Simulation summary

When Ti$_{5}$Ta$_{2}$Mo$_{5}$ (space group C2/m) is calculated with DFT-r2SCAN, the electronic density of states N(E$_{F}$) with SO coupling is 1.22 per eV per atom.
We ran DFT-r2SCAN on Hf4Rh12P (space group Im-3m) and found that its electronic density of states N(E$_{F}$) with SO coupling is 0.74 per eV per atom and its binding energy per atom relative to free atoms (SOC included) is 6.17 eV/atom.
We ran DFT-r2SCAN on Ta3VCr7Al (space group P3m1) and found that its electronic density of states N(E$_{F}$) with SO coupling is 0.68 per eV per atom and its binding energy per atom relative to free atoms (SOC included) is 4.55 eV/atom.
When HfNiPt (space group P4/nmm) is calculated with DFT-r2SCAN, the electronic density of states N(E$_{F}$) with SO coupling is 0.35 per eV per atom and the binding energy per atom relative to free atoms (SOC included) is 6.07 eV/atom.
We ran DFT-r2SCAN on Cu$_{2}$AgAu$_{2}$Ga$_{2}$ (space group C2/m) and found that its electronic density of states N(E$_{F}$) with SO coupling is 0.25 per eV per atom.
We ran DFT-r2SCAN on ScHfFeIr (space group F$\bar{4}$3m) and found that its electronic density of states N(E$_{F}$) with SO coupling is 0.30 per eV per atom and its binding energy per atom relative to free atoms (SOC included) is 5.88 eV/atom.
When Y$_{7}$IrSe$_{5}$ (space group Cmc2$_{1}$) is calculated with r²SCAN+rVV10, the electronic density of states N(E$_{F}$) with SO coupling is 0.40 per eV per atom.
We ran DFT-r2SCAN on Hf$_{3}$ZrC$_{2}$S$_{2}$ (space group P3m1) and found that its electronic density of states N(E$_{F}$) with SO coupling is 0.15 per eV per atom and its binding energy per atom relative to free atoms (SOC included) is 7.10 eV/atom.
We ran DFT-r2SCAN on Nb$_{3}$MoIr$_{4}$ (space group Pmmm) and found that its electronic density of states N(E$_{F}$) with SO coupling is 0.72 per eV per atom.
We ran DFT-r2SCAN on Rh6Cu5Sb (space group Cmmm) and found that its electronic density of states N(E$_{F}$) with SO coupling is 1.06 per eV per atom.
When BaIrAl$_{2}$ (space group R$\bar{3}$m) is calculated with DFT-r2SCAN, the electronic density of states N(E$_{F}$) with SO coupling is 0.62 per eV per atom.
We ran DFT-r2SCAN on CaYPdPt (space group Amm2) and found that its electronic density of states N(E$_{F}$) with SO coupling is 0.43 per eV per atom.
When Y$_{2}$Pt$_{4}$SnGe$_{3}$ (space group P$\bar{4}$m2) is calculated with DFT-r2SCAN, the electronic density of states N(E$_{F}$) with SO coupling is 0.61 per eV per atom.
We ran DFT-r2SCAN on PtSi$_{2}$ (space group Fm$\bar{3}$m) and found that its electronic density of states N(E$_{F}$) with SO coupling is 0.21 per eV per atom and its binding energy per atom relative to free atoms (SOC included) is 5.25 eV/atom.
We ran r²SCAN+rVV10 on Pd$_{2}$IrTe$_{6}$ (space group P$\bar{3}$1m) and found that its electronic density of states N(E$_{F}$) with SO coupling is 0.32 per eV per atom.
We ran r²SCAN+rVV10 on Sn$_{2}$Te$_{3}$ (space group Pnma) and found that its electronic density of states N(E$_{F}$) with SO coupling is 0.10 per eV per atom.
We ran r²SCAN+rVV10 on BiCuSe$_{3}$ (space group C2/m) and found that its electronic density of states N(E$_{F}$) with SO coupling is 0.33 per eV per atom.
We ran r²SCAN+rVV10 on Ba3Pd4Bi4 (space group Pmmm) and found that its electronic density of states N(E$_{F}$) with SO coupling is 0.32 per eV per atom.
When MnFePtAl (space group F-43m) is calculated with DFT-r2SCAN, the electronic density of states N(E$_{F}$) with SO coupling is 0.39 per eV per atom and the binding energy per atom relative to free atoms (SOC included) is 4.65 eV/atom.
We ran DFT-r2SCAN on V8Sn (space group I4/mmm) and found that its electronic density of states N(E$_{F}$) with SO coupling is 1.00 per eV per atom.
We ran DFT-r2SCAN on BaNiIrZn (space group R3m) and found that its electronic density of states N(E$_{F}$) with SO coupling is 0.62 per eV per atom.
When Ta$_{4}$Al$_{5}$ (space group I4/mmm) is calculated with DFT-r2SCAN, the electronic density of states N(E$_{F}$) with SO coupling is 0.34 per eV per atom and the binding energy per atom relative to free atoms (SOC included) is 5.62 eV/atom.
When Hf$_{2}$MoGa (space group P4/mmm) is calculated with DFT-r2SCAN, the electronic density of states N(E$_{F}$) with SO coupling is 0.53 per eV per atom.
When CePu2H8 (space group Immm) is calculated with DFT-r2SCAN, the electronic density of states N(E$_{F}$) with SO coupling is 0.47 per eV per atom.